Within ωB97X-D3(BJ), an intermediate formed when HfF₄ undergoes gas-phase ligand exchange with Ga(CH₃)₃ to yield Hf(CH₃)F₃ and Ga(CH₃)₂F (singlet, with both the reactant and the product bonds) is found to have a distance between the Ga and F atoms that become bonded in the reaction of 2.05 Å and a bond order (Mayer) of the Ga–F bond formed on going from reactants to products of 0.34.